Computed values

1. beta-GaAlO3 (C2/m), (100) surface, 17.7 Å film: HSE06@PBE ionization potential (IP) 8.20 eV
2. ScTlS2 (P63/mmc, #194), (11-20) surface, 3.8 Å thick: r²SCAN ionization potential (IP) 6.06 eV
3. BaCP2 (R-3m, #166), (10-10) surface, 7.5 Å thick: GGA-PBEsol ionization potential (IP) 4.46 eV
4. AlNbO4 (P21), (100) surface, 14.6 Å film: HSE06 ionization potential (IP) 8.61 eV
5. PbCl2-type calcium difluoride, (010) surface, 5.3 Å thick: LDA ionization potential (IP) 8.51 eV [lab value: CaF2 (Fm-3m): ionisation energy 11.96 eV (printed as work function, counted from valence band top)]
6. hafnium titanate (HfTiO4) (P21212, #18), (010) surface, 7.6 Å thick: vdW-DF-cx ionization potential (IP) 6.34 eV
7. wurtzite cadmium(II) telluride (P63mc, #186), (10-10) surface, 7.9 Å thick: GGA-PBEsol ionization potential (IP) 5.29 eV [lab value: CdTe (phase not stated): ionisation energy 5.78 eV (p-type, quoted as hole affinity)]
8. GaAl2As3 (Imm2), (010) surface, 18.1 Å film: r²SCAN ionization potential (IP) 5.45 eV
9. Al3P2As (P3m1), (11-20) surface, 5.9 Å film: LDA ionization potential (IP) 5.66 eV
10. hafnium(IV) sulfide (HfS2), isolated sheet: HSE06 ionization potential (IP) 6.88 eV
11. BiInSe3 (R3m, #160), isolated sheet, 2-layer: LDA (remark: doubtful) ionization potential (IP) 5.56 eV
12. Cu2InAlO4 (C2/m), (010) surface, 7.6 Å film: GGA-PBEsol ionization potential (IP) 4.64 eV
13. Cs2AgCuO2 (C2/m, #12), (010) surface, 5.9 Å thick: GGA-PBE ionization potential (IP) 2.18 eV
14. 1T-stannic selenide (P-3m1, #164), isolated sheet, 5-layer: vdW-DF-cx ionization potential (IP) 5.90 eV
15. ZnSiS3 (Cc, #9), (010) surface, 5.6 Å thick: HSE06@PBE ionization potential (IP) 7.13 eV
16. alpha-quartz germanium(IV) oxide, (0001) surface, 7.6 Å thick: HSE06@PBE ionization potential (IP) 9.61 eV